First-principles data

Compound & System & Theory & Remark & In 3d core-level shift (CLS) from the mean In binding energy in the pristine film [eV] \\
\hline
amorphous indium gallium zinc oxide with an atomic ratio of In:Ga:Zn = 2:1:3 & In atom (with a share of the trapped electrons; neighbours O at 2.16, 2.18, 2.23 and 2.39 Å; nearest metal Zn at 2.67 Å; 2.56 Å from the defect) at an O vacancy holding one H (charge -1; as H on metal; the missing O was bonded to 3 In; nearest metals In at 2.1 Å, In at 2.6 Å, In at 2.6 Å, Ga at 2.6 Å and Ga at 3.1 Å) & HSE06 ΔSCF on r2SCAN geometries & not checked against measurements; a learned potential made the glass; the structure isn't a minimum in HSE06; it may ionize in a larger cell; metals trap two of the electrons, and in HSE06 such forms are almost never as stable as charge +1; without the cell's charged background, about 0.2 eV higher per unit of positive charge & -1.04 \\